Computed values

Crystal; Space group; System; Method; Remark; Substitution energy [eV]
HfNi2Rh; P4/mmm, tetragonal; Pd atom occupying a Rh lattice site (Pd_{Rh}), site fraction 1/8; r2SCAN; -; 0.12
scandium aluminate perovskite; Pnma, orthorhombic; Ti atom occupying a Sc lattice site (Ti_{Sc}), site fraction 1/8; r2SCAN; -; 2.33
gamma-germanium nitride; Fd-3m, cubic; Ta atom occupying a Ge lattice site (Ta_{Ge}) (4-fold site), site fraction 1/12; PBEsol; -; -0.68
NiPtSi2Ti2; R3m, rhombohedral; Ta atom occupying a Ti lattice site (Ta_{Ti}) (10-fold site), site fraction 1/8; r2SCAN; -; 1.36
indium niobate (InNbO4); C2/m, monoclinic; Pb atom occupying an In lattice site (Pb_{In}), site fraction 1/6; r2SCAN; -; 2.88
tetragonal barium titanate; P4mm, tetragonal; Lu atom occupying a Ba lattice site (Lu_{Ba}), site fraction 1/8; HSE06; doubtful: it includes the strain energy of another functional's geometry; 0.37
niobium trisulfide-I; -; Pb atom occupying a Nb lattice site (Pb_{Nb}) (site 1 of 2), site fraction 1/8; LDA; doubtful: it includes the strain energy of another functional's geometry; 3.63
CdMgSSe; Cm, monoclinic; Be atom occupying a Mg lattice site (Be_{Mg}) (next to 1 S and 3 Se), site fraction 1/8; PBEsol; -; 1.04